We ran r²SCAN on Ge-doped 4H-SiC (P6₃mc, 1.56% of C sites substituted, 7.6×10²⁰ cm⁻³) (periodic array of neutral dopants, site beside 4 Si (quasi-cubic), at the undoped r2SCAN lattice, site symmetry 3m, no spin-orbit coupling) (remark: not checked against measurements; another form is close in energy, and other methods may prefer it) and found that its EC(doped) − EC(undoped) with the host cores aligned is -0.021 eV, its Bloch spectral weight of the CB edge is 81 % and its atom-projected weight of Ge at the conduction band edge EC is 1.1 %.